{"compound": "rhombohedral MoLi2NaF6", "space_group": "R3", "method": "DFT-r2SCAN", "calculated smallest valence-to-conduction band separation at the same k-point [eV]": 3.80}
{"compound": "rhombohedral Tl7O2F3", "space_group": "R3m", "method": "HSE06+D3", "calculated smallest valence-to-conduction band separation at the same k-point [eV]": 0.14, "calculated E_g^SOC [eV]": 0.05, "calculated density [g/cc]": 9.28, "ΔE vs. competing phases [meV atom⁻¹]": 125}
{"compound": "monoclinic YS2", "space_group": "P21/c", "method": "DFT-HSE06", "calculated smallest valence-to-conduction band separation at the same k-point [eV]": 1.99}
{"compound": "HfZrAs2Br2", "space_group": "Pmm2", "method": "DFT-HSE06", "calculated smallest valence-to-conduction band separation at the same k-point [eV]": 0.85}
{"compound": "tetragonal BeZnSe2", "space_group": "P-4m2", "method": "r²SCANh", "calculated smallest valence-to-conduction band separation at the same k-point [eV]": 3.61, "calculated density [g/cc]": 4.85, "ΔE vs. competing phases [meV atom⁻¹]": 27}
{"compound": "LaCrTeO6", "space_group": "P312", "method": "r²SCAN+U", "calculated smallest valence-to-conduction band separation at the same k-point [eV]": 3.07}
{"compound": "orthorhombic HfCs2O3", "space_group": "Cmcm", "method": "DFT-HSE06", "calculated smallest valence-to-conduction band separation at the same k-point [eV]": 5.54}
{"compound": "tetragonal InCuTe2", "space_group": "I-42d", "method": "DFT-HSE06", "calculated smallest valence-to-conduction band separation at the same k-point [eV]": 1.04, "calculated E_g^SOC [eV]": 0.78, "calculated density [g/cc]": 5.89, "experimental value": "band gap = 0.96 eV (approximate), band gap = 0.98 eV (chalcopyrite), density = 6.02 g/cm³ (chalcopyrite)"}
{"compound": "monoclinic SnHPO3", "space_group": "Cc", "method": "DFT-HSE06", "calculated smallest valence-to-conduction band separation at the same k-point [eV]": 4.64}
{"compound": "ice XI (H2O)", "method": "DFT-HSE06", "calculated smallest valence-to-conduction band separation at the same k-point [eV]": 7.54, "calculated density [g/cc]": 0.97, "ΔE vs. competing phases [meV atom⁻¹]": -366, "experimental value": "density = 0.92 g/cm³ (ice XI (orthorhombic)); H2O (ice, P63/mmc): optical gap = 7.4 eV (ultraviolet absorption edge)"}
{"compound": "Ga2Te3", "space_group": "Cc", "method": "DFT-HSE06", "calculated smallest valence-to-conduction band separation at the same k-point [eV]": 1.54}
{"compound": "CsAgP2", "space_group": "C2/m", "method": "DFT-HSE06", "calculated smallest valence-to-conduction band separation at the same k-point [eV]": 1.59}